Simulation summary

r2SCAN+rVV10 gives RbPuGeS₃ (P2₁/m) a μ_Pu of 4.70 Bohr magnetons.
r2SCAN+U gives NaBaNpCl6 (P-31c) a μ_Np of 3.70 Bohr magnetons.
DFT (r2SCAN) gives manganese germanide (Mn₅Ge₃) (P6₃/mcm) a μ_Ge of -0.18 Bohr magnetons.
DFT (r2SCAN) predicts that gadolinium gallium nitride (Gd₃GaN) (Pm-3m) has a μ_Gd of 7.00 Bohr magnetons, a μ_Ga of -0.22 Bohr magnetons and a μ_N of -0.15 Bohr magnetons.